DFT results

Crystal & Space group & Case & Functional & Remark & Result \\
\hline
niobium vanadium oxide (Nb3VO8) & Cmmm & - & SevenNet-0 (machine-learned potential) & not the ground state & cell volume per atom 12 A^3/atom \\
SrHF & F-43m & (001) plane strained biaxially by +1.5% & AM05 & - & strain energy 2.229 meV atom⁻¹; mean in-plane normal stress in the tension-positive convention 1.507 GPa \\
Bi2RuCoO6 & P4/mmm & - & SevenNet-0 (machine-learned potential) & - & G_H 16.73 GPa; E_VRH 48.63 GPa; second-order elastic constant C11 204.9 GPa; second-order elastic constant C12 124.4 GPa; second-order elastic constant C13 169.8 GPa; second-order elastic constant C33 313.9 GPa \\
SbTe & P63/mmc & initially wurtzite & DFT (PBE) & doubtful: it includes the strain energy of another functional's geometry & ΔE (vs. P-3m1 phase) 309.7 meV atom⁻¹ \\